Computed values

ZrO2 (polar orthorhombic Pca2₁) doped with Gd on 6.25% of the cation sublattice and charge-balanced by vacancies on 1.56% of O sites (coherent with the (111) plane of the polar phase at 0% biaxial strain, in its own most stable orientation, one SQS supercell (Zr30Gd2O63)) was studied in HSE06 on r2SCAN+rVV10 geometries (remark: not checked against measurements; 4f levels left out), where its calculated energy gap (counting any defect levels) equals 5.0 eV.
Within HSE06 on r2SCAN+rVV10 geometries, a 180° wall with an (010) wall plane in the polar o-phase (Pca2_1) of HfO2 (Pbca-like wall (tetragonal pattern reversed, polar layers in register), -2% biaxial strain across the polar axis) (remark: not checked against measurements) is found to have a calculated energy gap (of a single domain, on the supercell's k-mesh) of 6.1 eV, a calculated energy gap (with the walls, on the supercell's k-mesh) of 6.0 eV, a VBM shift relative to a single domain of -0.02 eV and a ΔE_c relative to a single domain of -0.09 eV.